## Cs2NaAlBrF5 (space group I4mm)
r2SCAN results
remark: doubtful: the cell and its end members may not have kept one structure
ΔH$_{mix}$ relative to Cs$_2$NaAlF$_6$ (Fm-3m) and Cs$_2$NaAlBr$_6$ (Fm-3m): 81.09 meV per atom